Simulation summary

DFT-PBEsol run on pristine Si(100) in the p(2×2) asymmetric-dimer structure, band of the Si-Cl stretch of Cl bonded to Si (one mode per cell) at the reacting site after the step SiMe3Cl → SiMe3* + Cl*, 1.2 nm² surface cell (remark: not checked against measurements; the product may have lower forms; rough, from few k-points) finished: IR intensity per cell summed over both in-plane directions = 23 km/mol
r2SCAN+rVV10 run on hydroxylated (101) face of α-cristobalite SiO2 with 4.9 OH nm⁻² present as single silanols, band of the umbrella of CH3 bonded to C (one mode per cell) at the reacting site after the step Hf-O-H* + ZnEt2 → Hf-O-ZnEt* + C2H6 (earlier: HfCl4 binds at O-H and loses Cl as HCl, then H2O replaces the grafted group's Cl with OH, releasing HCl (three times)), 1.6 nm² surface cell (remark: not checked against measurements; the product may have lower forms) finished: IR band intensity per simulation cell (electric field along the surface normal) = 0.2 km/mol